hexagonal Zn6TiHf2 (P6/mmm) / r2SCAN / quadrupole coupling size (Ti): 31.3 MHz / highest NQR line (Ti): 6.71 MHz / field gradient Vzz (Zn): 5.36 ×10²¹ V/m² / field gradient's asymmetry (Zn): 0.42 / quadrupole coupling size (Zn): 15.8 MHz / highest NQR line (Zn): 4.59 MHz
HfNb2Fe (Cmcm) / r2SCAN / quadrupole coupling size (Nb): 21.6 MHz / highest NQR line (Nb): 3.48 MHz / field gradient Vzz (Fe): 5.43 ×10²¹ V/m² / field gradient's asymmetry (Fe): 0.32
monoclinic NiSbP2O8 (P21/m) / r²SCAN+U / quadrupole coupling size (Sb): 61.3 MHz / highest NQR line (Sb): 18.4 MHz
orthorhombic GaPdLu (Pnma) / r2SCAN / quadrupole coupling size (Pd): 176 MHz / highest NQR line (Pd): 51.6 MHz / field gradient Vzz (Ga): 8.35 ×10²¹ V/m² / field gradient's asymmetry (Ga): 0.11 / quadrupole coupling size (Ga): 34.5 MHz / highest NQR line (Ga): 17.3 MHz
Mg2GaO2(BO3) (Pbam) / r2SCAN / quadrupole coupling size (B): 2.69 MHz / highest NQR line (B): 1.35 MHz
tetragonal Zn4Au3MgBa2 (P-4m2) / r2SCAN / quadrupole coupling size (Mg): 3.53 MHz / highest NQR line (Mg): 1.06 MHz
orthorhombic Pt2SrGe (Pnma) / r2SCAN / quadrupole coupling size (Ge): 31.0 MHz / highest NQR line (Ge): 5.17 MHz
trigonal InMnBiO6 (P-31c) / r²SCAN+U / quadrupole coupling size (Mn): 1.28 MHz / highest NQR line (Mn): 0.379 MHz / field gradient Vzz (In): 0.098 ×10²¹ V/m² / field gradient's asymmetry (In): 0.34 / quadrupole coupling size (In): 1.83 MHz / highest NQR line (In): 0.301 MHz